Calculated properties

Formula, Space group, System, Method, Remark, Substitution energy E_sub [eV]
Mg2HgS3, #43, "antimony dopant on a mercury site (Sb_{Hg}), 1 out of 4", r²SCAN+D3(BJ)-ATM, doubtful: it includes the strain energy of another functional's geometry, 1.67
alpha-MnMoO4, -, "cobalt dopant on a manganese site (Co_{Mn}) (site 2 of 2), 1 out of 4", r²SCAN+rVV10, not the ground state, 1.99
HfNi3Zn2, #164, "cadmium dopant on a zinc site (Cd_{Zn}) (next to 3 Hf, 8 Ni and 3 Zn), 1 out of 12", r²SCAN, -, 0.76
Co3CdN, Pm-3m, "O substituting for N, 1 in 7", r²SCAN, "doubtful: the cells may differ in a second way, such as a distortion that only some of them made, so their differences needn't come from the stated change", -0.58